Computed values

formula, symmetry, case, functional, remark, surface formation energy [J m-2]
Ta3Ge2, No. 127, (221) face, GGA-PBEsol, -, 1.85
Sc4V23PdGe24, No. 5, (010) face, r²SCAN, -, 1.63
Hg2CdSeS2, No. 36, (100) face, r2SCAN+rVV10, -, 0.29
W2Al, I4/mmm, (110) surface, r²SCAN, -, 2.25
Ba2MgCu2, No. 71, (031) face, r²SCAN, -, 0.43
Pd5InAs, No. 123, (113) face, GGA-PBEsol, -, 1.53
HfTa3C4, No. 65, (100) face, r²SCAN, -, 1.73
CdIn2SnAs4, No. 121, (211) face, r2SCAN+rVV10, -, 0.76
ZrN, P63/mmc, (10-12) surface, r²SCAN, -, 2.07
ZrFe3Si2, C2/m, (401) surface, r²SCAN, -, 2.00
Tl2CdSnS4, I-42m, (110) surface, r2SCAN+rVV10, may be polar, 0.74
TiNbSn, No. 63, (010) face, r²SCAN, -, 1.09
ordered GaAs0.25P0.75, No. 215, (331) face, r²SCAN, may be polar, 1.08
Ti3SnO8, No. 65, (100) face, r²SCAN, -, 0.70
B20 NiSi, P213, "(100) surface, no spin", r²SCAN, -, 0.86
lanthanum dimolybdate, No. 1, (001) face, r²SCAN, -, 0.52
YCu4Al, No. 65, (221) face, r²SCAN, -, 1.62
Hf5ZrC6, No. 12, (131) face, r²SCAN, -, 1.84
GdAlSi, I41md, (112) surface, r²SCAN, -, 1.11
Tl3GeTe3, No. 2, (010) face, r2SCAN+rVV10, -, 0.32
Cu2CdGeTeS3, No. 8, (001) face, r2SCAN+rVV10, may be polar, 0.94
AgCuZnGeSe4, I-4, (213) surface, r2SCAN+rVV10, may be polar, 0.59
Sr2Pb(AsO4)2, No. 166, (10-11) face, GGA-PBEsol, perhaps lowered by a distortion, 0.91
CdTi4N3, No. 194, (10-12) face, DFT-LDA, -, 2.09
SmCuCd, No. 189, (11-21) face, r²SCAN, -, 1.07
Tc4Fe3Ga2, No. 2, (001) face, r²SCAN, -, 2.29
Sc4HfN5, No. 87, (001) face, r²SCAN, -, 1.47
CaPdSb, Pnma, (201) surface, r²SCAN, -, 0.85
beta-Ga2Se3, Cc, (021) surface, r2SCAN+rVV10, -, 0.61
Mn14FeGa, No. 65, (010) face, r²SCAN, -, 1.53
rhombohedral elemental antimony, -, (01-12) face, r²SCAN, -, 0.28
Al2Sn2O7, No. 15, (100) face, r²SCAN, -, 1.25